DFT results

crystal & system & method & remark & average bond angle at the anions bridging octahedra [°] & maximum absolute deviation of the lattice angles α, β, γ from 90° [°] \\
\hline
CaTiO₃ (perovskite, 8 f.u.) with W-for-Ti substitution (×1) and Ca vacancy (×1) & most stable configuration found, fully relaxed, P1 symmetry, pseudocubic a ≤ b ≤ c & PBEsol & not checked against measurements; the perovskite cell's tilts and polarity may come from its cation order & 154.9 & 1.2 \\
CaTiO₃ perovskite (2 Gd_Ca + 1 Ca vacancy per 8 f.u.) & most stable of the arrangements considered, mechanically free, symmetry Pm, pseudocubic a, b, c from shortest to longest & LDA & not checked against measurements; the perovskite cell's tilts and polarity may come from its cation order & 152.5 & 1.3 \\